DFT results

compound  space group  case  method  remark  result
bixbyite indium sesquioxide  -  Mo–F defect pair (Mo_In–F_i), most stable geometry for each charge state  hybrid DFT (HSE06)  the supercell may bias an open shell's anisotropy; not checked against measurements  biaxial strain coefficient of the defect formation energy ((001) plane, tensile positive), lowest value over all orientations, charge state 0 -21 meV/%; maximum dE_f/dε over defect orientations for biaxial tensile strain in the (001) plane, charge state 0 -5 meV/%; strain sensitivity of the defect formation energy under [110] uniaxial tensile stress, signed minimum over orientations (q = 0) -24 meV/%; rate of change of the formation energy with uniaxial-stress tensile strain along [110], q = 0, highest value over orientations 16 meV/%
α-quartz silicon(IV) oxide  -  Al–Al defect pair (Al_Si–Al_Si), most stable geometry for each charge state  hybrid DFT (HSE06)  the supercell may bias an open shell's anisotropy; not checked against measurements  biaxial strain coefficient of the formation energy ((001) plane, tensile strain positive) in charge state -1, Fermi energy at the valence-band maximum -89 meV/%; dE_f/dε for uniaxial stress ∥ [100] (ε > 0 in tension, q = -1, EF = E_VBM, min. over orientations) -55 meV/%; maximum strain derivative of the defect formation energy over orientations, uniaxial tension along [100], charge state -1, Fermi level at the VBM -32 meV/%
HfZrO4  Pc  N on O's site next to N on O's site, an ordered alloy, in its lowest form at each charge  DD-r²SCAN  the supercell may bias an open shell's anisotropy; not checked against measurements  biaxial strain coefficient of the formation energy ((001) plane, tensile strain positive) in charge state +1, Fermi energy at the valence-band maximum -60 meV/%; strain coefficient of the formation energy for uniaxial stress along [100], tension positive, charge state q = +1, EF = VBM 21 meV/%
cubic yttrium(III) oxide  #206  Hf–N defect pair (Hf_Y–N_O), most stable geometry for each charge state  hybrid DFT (HSE06)  the supercell may bias an open shell's anisotropy; not checked against measurements  minimum dE_f/dε over defect orientations for biaxial tensile strain in the (001) plane, q = +1, EF at the VBM 45 meV/%; max. slope of formation energy vs. (001) biaxial tensile strain across orientational variants of the defect, q = +1, EF = VBM 51 meV/%; dE_f/dε for uniaxial stress ∥ [110] (ε > 0 in tension, q = +1, EF = E_VBM, min. over orientations) 0 meV/%; maximum strain derivative of the defect formation energy over orientations, uniaxial tension along [110], charge state +1, Fermi level at the VBM 36 meV/%
rock-salt magnesium monoxide  -  Al–N defect pair (Al_Mg–N_O), most stable geometry for each charge state  hybrid DFT (HSE06)  the supercell may bias an open shell's anisotropy; not checked against measurements  minimum dE_f/dε over defect orientations for biaxial tensile strain in the (001) plane, q = +1, EF at the VBM 4 meV/%; max. slope of formation energy vs. (001) biaxial tensile strain across orientational variants of the defect, q = +1, EF = VBM 13 meV/%; dE_f/dε for uniaxial stress ∥ [110] (ε > 0 in tension, q = +1, EF = E_VBM, min. over orientations) -30 meV/%; maximum strain derivative of the defect formation energy over orientations, uniaxial tension along [110], charge state +1, Fermi level at the VBM 34 meV/%
sapphire (aluminium oxide)  -  Mg–N defect pair (Mg_Al–N_O), most stable geometry for each charge state  DFT (r2SCAN)  the supercell may bias an open shell's anisotropy; not checked against measurements  biaxial strain coefficient of the formation energy ((001) plane, tensile strain positive) in charge state +1, Fermi energy at the valence-band maximum -180 meV/%; dE_f/dε for uniaxial stress ∥ [100] (ε > 0 in tension, q = +1, EF = E_VBM, min. over orientations) -93 meV/%; maximum strain derivative of the defect formation energy over orientations, uniaxial tension along [100], charge state +1, Fermi level at the VBM -45 meV/%
rutile SnO2  P42/mnm  Re on Sn's site, in its lowest form at each charge  DD-r²SCAN  the supercell may bias an open shell's anisotropy; not checked against measurements  strain derivative of the formation energy in charge state 0 under tensile biaxial strain in the (001) plane 38 meV/%; ∂E_form/∂ε for [100] uniaxial loading with free lateral relaxation, tensile strain positive, charge 0 7 meV/%
zircon-type hafnium(IV) silicate  -  Al–P defect pair (Al_Si–P_Si), most stable geometry for each charge state  DD-r²SCAN  the supercell may bias an open shell's anisotropy; not checked against measurements  biaxial strain coefficient of the formation energy ((001) plane, tensile strain positive) in charge state +1, Fermi energy at the valence-band maximum -57 meV/%; dE_f/dε for uniaxial stress ∥ [100] (ε > 0 in tension, q = +1, EF = E_VBM, min. over orientations) -66 meV/%; maximum strain derivative of the defect formation energy over orientations, uniaxial tension along [100], charge state +1, Fermi level at the VBM 12 meV/%
monoclinic zirconium oxide  #14  N–Nb defect pair (N_O–Nb_Zr), most stable geometry for each charge state  DFT (r2SCAN)  the supercell may bias an open shell's anisotropy; not checked against measurements  biaxial strain coefficient of the formation energy ((001) plane, tensile strain positive) in charge state -1, Fermi energy at the valence-band maximum -4 meV/%; strain coefficient of the formation energy for uniaxial stress along [100], tension positive, charge state q = -1, EF = VBM -40 meV/%
CaF2  Fm-3m  O on F's site next to a vacancy of F, in its lowest form at each charge  hybrid DFT (HSE06)  the supercell may bias an open shell's anisotropy; not checked against measurements  minimum dE_f/dε over defect orientations for biaxial tensile strain in the (001) plane, q = -1, EF at the VBM -56 meV/%; max. slope of formation energy vs. (001) biaxial tensile strain across orientational variants of the defect, q = -1, EF = VBM -46 meV/%; dE_f/dε for uniaxial stress ∥ [110] (ε > 0 in tension, q = -1, EF = E_VBM, min. over orientations) -16 meV/%; maximum strain derivative of the defect formation energy over orientations, uniaxial tension along [110], charge state -1, Fermi level at the VBM -12 meV/%
baddeleyite-type hafnium dioxide  -  Ca–Ta defect pair (Ca_Hf–Ta_Hf), most stable geometry for each charge state  hybrid DFT (HSE06)  the supercell may bias an open shell's anisotropy; not checked against measurements  biaxial strain coefficient of the formation energy ((001) plane, tensile strain positive) in charge state -2, Fermi energy at the valence-band maximum -184 meV/%; strain coefficient of the formation energy for uniaxial stress along [100], tension positive, charge state q = -2, EF = VBM -120 meV/%